Within r²SCAN, vacancy-assisted Ga migration in cubic NiSi2 [No. 225] (on Si's site, paired with a vacancy of Si) (remark: not checked against measurements; an upper bound; activation energies built on it missed their lab check) is found to have a 3D migration barrier of 1.38 eV and a highest transition-state energy among the impurity hops, referenced to the ground-state impurity–vacancy complex of 0.79 eV.
Within r²SCAN, an In atom (bonded to 6 O; 3.07 Å from the defect) at an O vacancy holding one H (charge -1; as H on metal; the missing O was bonded to 2 In and 2 Zn; nearest metals Zn at 1.9 Å, In at 1.9 Å, Zn at 2.4 Å, In at 2.6 Å and Zn at 3.0 Å) in a-InZnO (In:Zn = 1:2) (remark: not checked against measurements; a learned potential made the glass; it may ionize in a larger cell; metals trap two of the electrons, and in HSE06 such forms are almost never as stable as charge +1; without the cell's charged background, about 0.2 eV higher per unit of positive charge; with the core hole its sign may differ) is found to have an initial-state In 1s core-level binding energy shift relative to the In average in the defect-free film of -0.39 eV and a change in the atom's initial-state In 1s binding energy on introducing the defect of -0.12 eV.
Within RPBE on rescaled r²SCAN geometries, a free-standing 0.62 nm thick (110) film of CoSi [P213] (12 atomic layers, both faces Si-terminated and cut 0.58 Å above the next Co/Si layer, with 3.7 H atoms/nm² adsorbed in an ordered layer on the top face) (remark: functionals differ widely on its moments) is found to have a largest local magnetic moment on any atom of 0.57 μB, a minimum local magnetic moment (negative if antiparallel to the largest) of -0.01 μB and a Σμ_i over all atoms in the 17-atom cell of 1.71 μB.
Si2H6 adsorbed on Si-terminated tetragonal MoSi2(112) precovered with 1.8 C6H6 per nm² (1.65 nm² cell) was studied in optB88-vdW//rev-vdW-DF2 (remark: the same calculation in rev-vdW-DF2 missed its lab check on clean surfaces; the clean surface's cell may differ in width), where its change in adsorbate binding energy from the clean surface (positive = weakened, negative = strengthened) equals -0.16 eV.
Within r²SCAN, a Zn atom (bonded to 5 O at 1.96 to 2.24 Å) in amorphous In-Ga-Zn oxide (In:Ga:Zn = 2:3:1) (defect-free, quenched sample 7) (remark: such values missed their lab check; a learned potential made the glass) is found to have a C_Q(⁶⁷Zn) of 31.0 MHz and a quadrupolar asymmetry parameter ηQ of 0.37.
Tc at the Ti position in rutile TiO2 (charge 0, spin 3/2, about D2h symmetry, nucleus: Ti with 6 O at 1.92 to 1.99 Å, 3.57 Å from the atom with the most spin, mean of 4 alike) was studied in HSE06 (remark: hardly checked against measurements for such a metal), where its ⁴⁷Ti isotropic hyperfine coupling constant equals -0.86 MHz and its ⁴⁷Ti anisotropic hyperfine coupling b (A∥ = a + 2b) equals -0.20 MHz.
A Ga atom (bonded to 5 O; 2.50 Å from the defect) at interstitial H (charge +1; as a hydroxyl; nearest metals Ga at 2.5 Å, Ga at 2.6 Å, In at 2.7 Å, Ga at 3.2 Å and Ga at 3.4 Å) in amorphous In-Ga oxide (In:Ga = 1:5) was studied in r²SCAN (remark: not checked against measurements; a learned potential made the glass; includes a lasting rearrangement of the glass; without the cell's charged background, about 0.2 eV higher per unit of positive charge; with the core hole its sign may differ), where its initial-state Ga 1s core-level binding energy shift relative to the Ga average in the defect-free film equals -0.27 eV and its change in the atom's initial-state Ga 1s binding energy on introducing the defect equals -0.21 eV.
Bi on Si's site next to Sb on Si's site in diamond cubic Si [Fd-3m] (net spin 1 μB at charge +1 and 0 μB at charge 0) was studied in DD-r²SCAN (remark: it has rearranged away from the named sites; the pair isn't bound at some charges; such values missed their lab check), where its vertical photoionization energy for electron emission from charge state 0 equals 0.68 eV and its Eem^vert (h⁺ capture, initial q = 0) equals 0.47 eV.
Within rev-vdW-DF2 with HSE06 band edges, Nb at the Ga position in CuAu-I AlGaAs2 (an ordered alloy, with the pure elements as reservoirs) (remark: not checked against measurements) is found to have a ΔHf (EF = E_VBM + Eg/2) of 2.18 eV and a lowest-formation-energy charge state at midgap of 0.00 e.
Within r²SCAN, the N–N complex (N_O–N_O) in bixbyite Y2O3 (charge +2, C2 symmetry, atom: one of the defect's two N, with 1 N and 3 Y as neighbours) is found to have a largest eigenvalue of the on-site force-constant matrix (all other atoms held fixed) of 54.5 eV/Å², an intermediate principal value of the onsite force-constant tensor Φii (all other atoms clamped) of 7.94 eV/Å² and an on-site force constant along the softest direction (all other atoms fixed) of 2.95 eV/Å².
Within HSE06 on r²SCAN geometries, an O atom (bonded to 3 In; 3.49 Å from the defect) at an O vacancy holding one H (charge -1; as H on metal; the missing O was bonded to 4 In; nearest metals In at 2.2 Å, In at 2.3 Å, In at 2.5 Å, In at 2.6 Å and Ga at 3.5 Å) in amorphous 3:1:1 indium-gallium-zinc oxide (remark: such values missed their lab check; a learned potential made the glass; it may ionize in a larger cell; metals trap two of the electrons, and in HSE06 such forms are almost never as stable as charge +1) is found to have a ¹⁷O NMR quadrupolar coupling parameter C_Q of 5.98 MHz.
the reaction Ti(N(CH3)2)2(NH3)(Cp)* → Ti(HN(CH3)2)(N(CH3)2)(NH2)(Cp)* on N/Ti-terminated TiN(100) was studied in RPBE//rev-vdW-DF2 (remark: this method puts whole depositions too far uphill), where its ΔrE for separately adsorbed species equals -0.19 eV.
The Mg–N complex (Mg_Ga–N_As) in ZB GaAs (charge -1, C3v symmetry, local vibrational mode: the highest of 3, 2-fold degenerate) was studied in HSE06 at r²SCAN's lattice, where its harmonic vibrational frequency (64-site supercell, single k-point) equals 497 cm-1.
gaseous Ir(C2H4) (name: (ethylene)iridium) was studied in binary-encounter-Bethe (BEB) theory on G0W0 levels//ωB97X-D3(BJ) (remark: not checked against measurements), where its electron collisional ionisation rate coefficient in a Maxwellian plasma with kT_e = 2 eV equals 1.4e-15 m³/s, its electron collisional ionisation rate coefficient in a Maxwellian plasma with kT_e = 3 eV equals 7.5e-15 m³/s, its electron collisional ionisation rate coefficient in a Maxwellian plasma with kT_e = 5 eV equals 3.4e-14 m³/s and its electron collisional ionisation rate coefficient in a Maxwellian plasma with kT_e = 10 eV equals 1.3e-13 m³/s.
Within LAK on r²SCAN geometries, Mo-doped MgZnO2 (Pmc2₁), 6.25% Mo_Mg, 1.3×10²¹ cm⁻³ (ordered alloy, periodic array of neutral dopants, at the undoped r2SCAN lattice, site symmetry 1, no spin-orbit coupling) (remark: the same calculation in HSE06 missed its lab check; another form is close in energy, and other methods may prefer it) is found to have a calculated Δ(EC − EV) on doping for the host-like band edges of 0.076 eV.
Within RPBE on rescaled PBEsol geometries, atomic sulfur adsorbed on the (110) surface of cubic Mo [No. 229] (unreconstructed, with the step along [1-11], on the vicinal (5 4 -1) surface with terraces 11.5 Å wide, one S per 8.1 Å of step, with S at the step, bonded to 1 Mo of the terrace, 1 Mo of the step's edge and 2 Mo of the step's foot) (remark: not checked against measurements) is found to have an energy relative to the most stable terrace site of 0.21 eV.
Within rev-vdW-DF2//r²SCAN+rVV10, the ligand transfer F* + AlCl(CH3)2 → CH3* + AlFCl(CH3), which hands CH3 to a top Hf atom (originally bonded to 5 F and 3 O) on fluorinated (-111) facet of m-HfO2 carrying 18.3 F per square nanometre (1.31 nm² cell) (remark: r2SCAN+rVV10 missed its lab check on barriers; a higher saddle may lie on the way; a more strongly bound state lies off this path; other bonds change too; the barrier may be largely the molecule's release from another site; the starting site has a lower form; the surface is metastable, as it has a lower form) is found to have an overall barrier including desorption (largest rise from any state to a later one) of 1.55 eV.
A Ga atom (with a share of the trapped electrons; neighbours O at 1.84, 1.88 and 1.95 Å; nearest metal Ga at 2.42 Å; 2.97 Å from the defect) at interstitial H (charge -1; as a hydroxyl; nearest metals Ga at 2.4 Å, Ga at 2.5 Å, Ga at 2.8 Å, Ga at 3.0 Å and Ga at 3.0 Å) in amorphous-phase Ga2O3 was studied in r²SCAN (remark: a learned potential made the glass; metals trap two of the electrons; includes a lasting rearrangement of the glass), where its increase in s-electron count within the atomic sphere relative to the same atom without the defect equals 0.09.
A Zn atom (bonded to 4 O at 1.93 to 1.99 Å) in amorphous 2:1:3 indium-gallium-zinc oxide (defect-free, quenched sample 5) was studied in HSE06 on r²SCAN geometries (remark: such values missed their lab check; a learned potential made the glass), where its C_Q(⁶⁷Zn) equals -8.4 MHz.
the Pd adatom on the Si-terminated PdSi(001) surface (MnP structure) (ideal cut, lowest-energy termination) was studied in PBEsol + transition-state theory with r²SCAN vibrations (remark: the same calculation in r2SCAN missed its lab check on pure metals' adatoms; its lowest form is 2 × Si vacancy plus 2 × Si adatom plus Pd adatom; a lower path may exist; a lower form of the defect may exist; may depend on the cell's size; this ideal face wouldn't be stable in equilibrium), where its decimal logarithm of the defect diffusivity in cm²/s for surface migration along [010] at 300 °C equals -13.7.
dissociation of adsorbed SiHCl3 into SiCl3* and H* on Si-terminated Mo3Si(110) bearing 3.7 N(CH3)2 per nm² (1.35 nm² cell) was studied in rev-vdW-DF2 (remark: the layer rearranges into a higher form than its reference, and a lower one may exist; the search may have missed a lower arrangement of the layer), where its breaking Si-H bond distance at the TS equals 1.55 Å, its imaginary frequency of the transition state (magnitude, rigid slab) equals 96 cm-1, its net adsorbate charge at the transition state from Bader analysis equals -0.18 e and its ΔE_ZPE‡ for the forward reaction equals -0.05 eV.
The reaction Si-C + CH3OH → Si-OCH3 + H-C of one molecule with one Si-C bond in hydrogenated amorphous silicon carbide (SiC:H) with 42% H (modelled as Si40C44H60) (at one 1.89 Å bond picked as typical, with the attacked Si bonded to 4 C, and the leaving C to 2 H and 2 Si at angles of 105°, 107° and 115° to the bond) was studied in PBE0-D3(BJ) on r²SCAN+rVV10 geometries (remark: the glass is a bond-switching model; the highest of 2 saddles; a higher saddle may lie on the way), where its calculated Γ-point band gap of the cell at the transition state equals 3.79 eV.
Within r²SCAN, an O atom (bonded to 1 In, 1 Ga and 2 Zn; 2.61 Å from the defect) at interstitial H (charge -1; as H on metal; nearest metals Zn at 1.6 Å, Zn at 1.8 Å, Zn at 2.6 Å, Ga at 2.9 Å and Ga at 3.4 Å) in amorphous 1:3:6 indium-gallium-zinc oxide (remark: such values missed their lab check; a learned potential made the glass; usually not the lowest form at this charge; includes a lasting rearrangement of the glass) is found to have a ¹⁷O NMR quadrupolar coupling parameter C_Q of 2.46 MHz and a quadrupolar asymmetry parameter ηQ of 0.20.
The Ca–H complex (Ca_Al–H_i) in wurtzite AlN (charge -1, spin 1/2, about Cs symmetry, nucleus: N with 4 Al at 1.88 to 1.92 Å, 2.16 Å from the atom with the most spin) was studied in r²SCAN on HSE06 geometries (remark: this charge is never the stable one), where its CQ(¹⁴N) equals -0.15 MHz and its site spin magnetisation (Voronoi-cell integration) equals 0.048 electrons.